[optB88-vdW] alpha-SnO (space group P4/nmm), P substituting for Sn, 1 in 16 (remark: doubtful: it includes the strain energy of another functional's geometry): substitutional energy = 1.18 eV
[PET-OMat-S (machine-learned potential)] TaNb2Ge6 (space group C222), Zr substituting for Ta, 1 in 4: substitutional energy = -0.92 eV
[HSE] Pb4SnSe2Te3 (space group C2/m, monoclinic), substitutional bismuth impurity at the tellurium site (site 2 of 2), site fraction 1/9 (remark: doubtful: it includes the strain energy of another functional's geometry): substitutional energy = 1.75 eV
[PET-OMat-S (machine-learned potential)] LiInPb2O6 (space group R3, rhombohedral), substitutional tin impurity at the indium site, site fraction 1/4: substitutional energy = -1.03 eV